Computed values

crystal	system	functional	remark	result
surface decomposition of SiBr₂I* to SiBrI* + Br* on the Si termination of TiSi₂(111) in the C54 phase	-	r2SCAN+rVV10//rev-vdW-DF2	not checked against measurements	ΔE_rxn (species adsorbed separately) -0.06 eV
the reaction CCHCH(O)CHCHC* → CCHCHC(O)CHC* + H* on Ru(10-15)	-	optB88-vdW//rev-vdW-DF2	not checked against measurements	ΔE_rxn (species adsorbed separately) -0.68 eV
the reaction CCCHO* + O* → CCCO* + OH* on Cu(111)	-	RPBE//rev-vdW-DF2	not checked against measurements	ΔE_rxn (species adsorbed separately) -0.67 eV
elementary step AlHF₂* + * → AlHF* + F* on Mo(110)	-	r2SCAN+rVV10//rev-vdW-DF2	this method puts whole depositions too far uphill; a bond is so stretched that an adsorbate may be little more than its pieces	ΔE_rxn (species adsorbed separately) 0.49 eV
reaction Ir(hfac)(CO)2* + H* → Ir(CO)2* + Hhfac* on Ir(111)	Hhfac: hexafluoroacetylacetone (enol), hfac: hexafluoroacetylacetonate	r2SCAN+rVV10//rev-vdW-DF2	this method puts whole depositions too far uphill	ΔE_rxn (species adsorbed separately) 0.15 eV
a-HfO₂ (6.7 OH/nm²)	reaction O-H* + Hf(NMe2)4 → O-Hf(NMe2)3* + HNMe2 (Hf(NMe2)4 = tetrakis(dimethylamido)hafnium) at a full inhibitor layer of hexamethyldisilazane (bound by SiMe3(NHSiMe3) + H* → SiC3H9* + SiC3H11N; 2.5 per nm²), less one molecule per cell,, 1.19 nm² cell	ωB97M-V//r2SCAN+rVV10	not checked against measurements; one patch of a glass that a learned potential made	ΔE_r for forming the adsorbed products from the non-interacting reactants -1.91 eV
SiHCH₃* → CH₃* + SiH* on Si-terminated RhSi(011) (MnP-type, b < a < c)	-	rev-vdW-DF2	not checked against measurements	ΔE_rxn (species adsorbed separately) 0.04 eV
Al(CH₃)F₂(ads) → AlF₂(ads) + CH₃(ads) on RuAl(100) with Al termination	-	r2SCAN+rVV10//rev-vdW-DF2	this method puts whole depositions too far uphill	ΔE_rxn (species adsorbed separately) 1.25 eV
reaction tmeda* → CH3N(CH3)CH2CHN(CH3)CH3* + H* on Ni/Si-terminated NiSi(010) (axes b < a < c)	tmeda: tetramethylethylenediamine	r2SCAN+rVV10//rev-vdW-DF2	not checked against measurements	ΔE_rxn (species adsorbed separately) -1.00 eV
β-Si₃N₄(0001) with mixed OH/NH termination (6.0 and 6.0 groups per nm², respectively)	reaction O-H* + RuCpEt(CO)2 → O-RuEt(CO)2* + CpH (RuCpEt(CO)2 = dicarbonyl(cyclopentadienyl)(ethyl)ruthenium), 1.50 nm² cell	optB88-vdW//r2SCAN+rVV10	not checked against measurements; the slab has a lower form	ΔE_r for forming the adsorbed products from the non-interacting reactants 0.05 eV; overall energy change of reaction from isolated reactants to isolated products 1.04 eV; energy of desorption of the volatile product 0.98 eV
MoO(NH)(OH)* + H* → MoO(NH)* + H₂O* on the Mo/N-terminated β-Mo₂N(001) surface	-	rev-vdW-DF2	this method puts whole depositions too far uphill	ΔE_rxn (species adsorbed separately) 0.62 eV
NH₂/H-terminated AlN(101̄0) (one NH₂ per surface Al, one H per surface N)	reaction N-AlMe(OiPr)* + N → N-Al(OiPr)(CH2)* + NH (hydrogen abstraction by a radical; following N-H* + AlMe2(OiPr) → N-AlMe(OiPr)* + CH4; the grafted Al is bonded to one N and one NH2 of the surface), 0.93 nm² cell	r2SCAN+rVV10	not checked against measurements	ΔE from infinitely separated reactants to infinitely separated products 0.69 eV; ΔE (separated reactants → adsorbed products, before desorption) 0.48 eV; ΔE_des (gaseous product) 0.21 eV
reaction Ni(Cp)* → Ni* + (Cp)* on Al/Ni-terminated NiAl(110) precovered with 2.4 Ni(Cp) per nm²	1.64 nm² cell	optB88-vdW//rev-vdW-DF2	this method puts whole depositions too far uphill	ΔE_rxn (species adsorbed separately) 0.87 eV
CH₃NC(CH₂)N_ads → CH₂NC(CH₂)N_ads + H_ads on silicon-terminated NiSi₂(111)	-	optB88-vdW//rev-vdW-DF2	not checked against measurements	ΔE_rxn (species adsorbed separately) 0.56 eV
dissociation of adsorbed SiIOH into adsorbed OH and SiI on Si-terminated hexagonal MoSi₂(101̄1)	-	rev-vdW-DF2	not checked against measurements	ΔE_rxn (species adsorbed separately) -0.26 eV
the reaction C2H6* → 2 CH3* on Co/Si-terminated CoSi2(110)	-	rev-vdW-DF2	not checked against measurements	ΔE_rxn (species adsorbed separately) -0.11 eV
dissociation of adsorbed COH into adsorbed CO and an adsorbed H atom on Al-terminated γ-TiAl(110)	-	RPBE//rev-vdW-DF2	not checked against measurements	ΔE_rxn (species adsorbed separately) -0.78 eV
pristine (100) surface of TiN	reaction [C6H5S]* + Ru(EtCp)2 → EtCp* + [C6H5S]Ru(EtCp) (Ru(EtCp)2 = bis(ethylcyclopentadienyl)ruthenium) at a full inhibitor layer of benzenethiol (bound by PhSH → C6H5S* + ½ H2; 2.8 per nm²), less one molecule per cell,, 1.78 nm² cell	rev-vdW-DF2//r2SCAN+rVV10	not checked against measurements	overall energy change of reaction from isolated reactants to isolated products 2.84 eV
adsorbed BF + adsorbed H → adsorbed HF + adsorbed B over Rh(111)	-	r2SCAN+rVV10//rev-vdW-DF2	not checked against measurements; the slab's lower magnetic state isn't used	ΔE_rxn (species adsorbed separately) 2.32 eV
clean Si(001)-2×1	reaction SiH4(g) → SiH3* + H* (dissociative adsorption) at neighbouring atoms of two dimers in one row (bare Ge and bare Ge), 2.36 nm² cell	RPBE//r2SCAN+rVV10	not checked against measurements; a state with two lone dangling bonds may have a lower, spin-polarized form	reaction energy relative to the separated reactants -0.67 eV
a-SiO₂ (4.1 OH/nm²)	reaction O-H* + Mo(NtBu)2(NMe2)2 → O-Mo(NtBu)(NHtBu)(NMe2)2* (Mo(NtBu)2(NMe2)2 = bis(tert-butylimido)bis(dimethylamido)molybdenum), 1.45 nm² cell	ωB97M-V//r2SCAN+rVV10	not checked against measurements; one patch of a glass that a learned potential made; the reference surface relaxed to a lower form; the slab has a lower form	ΔE_r for forming the adsorbed products from the non-interacting reactants -1.70 eV
Ti(C₂H₅)Cl₃_ads → Ti(C₂H₄)Cl₃_ads + H_ads on aluminum-terminated Al₃Ti(110)	-	rev-vdW-DF2	this method puts whole depositions too far uphill	ΔE_rxn (species adsorbed separately) 0.37 eV
OH-terminated wz-CoO(0001), 5.7 bridge-bonded OH per nm², a model for cobalt's native oxide	reaction Mo(CO)6 → Mo(CO)5* + CO, 1.40 nm² cell	optB88-vdW//r2SCAN+rVV10	not checked against measurements; this method nearly closes the oxide's gap	ΔE_r for forming the adsorbed products from the non-interacting reactants -0.29 eV; overall energy change of reaction from isolated reactants to isolated products 0.24 eV; energy of desorption of the volatile product 0.53 eV
(CH₃)₃CN_ads → CH₃C(CH₂)(CH₃)N_ads + H_ads on silicon-terminated Mo₅Si₃(110)	-	r2SCAN+rVV10//rev-vdW-DF2	not checked against measurements	ΔE_rxn (species adsorbed separately) 0.02 eV